Computed values

Calculations on W2S3Se (Pmc21) with HSE06 hybrid DFT (remark: doubtful: it includes the strain energy of another functional's geometry) yield an energy relative to the ordered Pmn21 structure of -0.669 meV per atom.